Computed values

PBEsol on HSE06 geometries run on ZB gallium monoarsenide, complex formed by Si at the Ga position and a Ga vacancy defect, charge -1, spin 1/2, about C1 symmetry, nucleus: As with 4 Ga at 2.45 to 2.48 Å, 4.08 Å from the atom with the most spin (remark: the isotropic part lacks core polarization; in a test radical the isotropic part was over 25% off the all-electron value) finished: ⁷⁵As isotropic hyperfine coupling constant a_iso = 15.7 MHz, axial component T of the As-75 hyperfine tensor (A∥ = a_iso + 2T) = 15.3 MHz